compound  system  functional  remark  ΔE_vac vs. the unmodified surface (referenced to the potential deep in the slab) [eV]
pristine rutile TiO₂(110) after adsorption of 3.5 HF/nm²  A = 1.15 nm² per surface cell  r2SCAN+rVV10  a rebuilt layer, which a real surface needn't reach; sensitive to the slab's thickness  0.04
formerly bare AlN(101̄0) after exchanging 3.2 N per nm² for Br at 3 Br per N  A = 0.93 nm² per surface cell  RPBE//r2SCAN+rVV10  a rebuilt layer, which a real surface needn't reach  1.07
a rearranged form of bare β-Si3N4(0001), after replacing 2 N by 3 O at 5.3 places per nm²  1.50 nm² cell  HSE06//r2SCAN+rVV10  a rebuilt layer, which a real surface needn't reach; the slab may be too thin  1.25
hydroxylated β-Ga2O3(010), with 5.8 terminal OH and 5.8 bridging OH per nm², after adsorbing 4.4 HCl per nm²  1.37 nm² cell  r2SCAN+rVV10  -  1.17
silicon (111) surface, fully hydrogen-terminated with one H per top Si atom, after adsorbing 0.9 HF per nm²  A = 1.15 nm² per surface cell  RPBE//r2SCAN+rVV10  a rebuilt layer, which a real surface needn't reach; r2SCAN+rVV10 missed its lab check on level shifts  0.37
hydroxylated (001)-oriented monoclinic HfO₂ with 7.6 bridging OH nm⁻², plus 0.9 adsorbed HCl nm⁻²  A = 1.05 nm² per surface cell  RPBE//r2SCAN+rVV10  -  0.09
surface obtained from bare a-InGaZnO₄ by exchanging 1.7 O per nm² for 2 Cl apiece  A = 1.16 nm² per surface cell  RPBE//r2SCAN+rVV10  one patch of a glass that a learned potential made  0.49
monolayer MoS2, after replacing 2.9 S per nm² by Cl  1.40 nm² cell  HSE06//r2SCAN+rVV10  -  -0.12
reorganized amorphous SiO₂ surface with free OH sites after HCl adsorption to a coverage of 0.7 nm⁻²  A = 1.45 nm² per surface cell  RPBE//r2SCAN+rVV10  a rebuilt layer, which a real surface needn't reach; one patch of a glass that a learned potential made  0.23
Si0.5Ge0.5(100), with OH on each dimer's Si and H on its Ge, on alternate sides of the row, after replacing 0.8 OH per nm² by F  A = 1.23 nm² per surface cell  HSE06//r2SCAN+rVV10  one random arrangement of the alloy; r2SCAN+rVV10 missed its lab check on level shifts  0.22
reorganized amorphous Al₂O₃ surface with fluorine after HF adsorption to a coverage of 7.2 nm⁻²  A = 1.11 nm² per surface cell  RPBE//r2SCAN+rVV10  a rebuilt layer, which a real surface needn't reach; one patch of a glass that a learned potential made  -0.16
initially bare bixbyite In2O3(111), after replacing 6.8 O per nm² by 2 Cl each  1.78 nm² cell  rev-vdW-DF2//r2SCAN+rVV10  a rebuilt layer, which a real surface needn't reach  1.16
S-substituted wurtzite ZnO(101̄0) (8.9 O per nm² replaced, starting from the bare surface)  A = 1.34 nm² per surface cell  r2SCAN+rVV10  a rebuilt layer, which a real surface needn't reach  0.73
fluorinated monoclinic ZrO₂ (001) surface with 7.5 F in bridging sites per nm², after 7.5 HF per nm² adsorbed  A = 1.07 nm² per surface cell  RPBE//r2SCAN+rVV10  a rebuilt layer, which a real surface needn't reach  -0.19
Br-substituted hydroxylated hexagonal La₂O₃(0001) (rearranged OH termination, 10.0 OH replaced per nm²)  A = 1.20 nm² per surface cell  rev-vdW-DF2//r2SCAN+rVV10  a rebuilt layer, which a real surface needn't reach  2.24